Computed values

RbB3O5 (P212121) by DD-r2SCANH with spin-orbit coupling -> excess of the least direct gap over the band gap by DD-r2SCANH 0.01 eV
ordered Zr0.75Ti0.25O2 (No. 121) by DD-r2SCANH with spin-orbit coupling -> excess of the least direct gap over the band gap by DD-r2SCANH 0.10 eV
Li3H2F (No. 36) by DD-r2SCANH -> excess of the least direct gap over the band gap by DD-r2SCANH 0.00 eV
ZnAlSbTe (No. 160) by DD-r2SCANH with spin-orbit coupling -> excess of the least direct gap over the band gap by DD-r2SCANH 0.00 eV